First-principles data

Crystal  System  Theory  Lowest Hirshfeld spin population among the carbon atoms  Highest C Hirshfeld spin population
gaseous CF3C≡CF⁺  doublet, cation of: tetrafluoropropyne  ωB97X-D3(BJ)  0.01  0.48
gaseous c-C5F10⁺  doublet, cation of: decafluorocyclopentane  ωB97X-D3(BJ)  0.00  0.24
gaseous 2-C5F8⁻  doublet, anion of: octafluoro-2-pentyne  ωB97X-D3(BJ)  0.02  0.38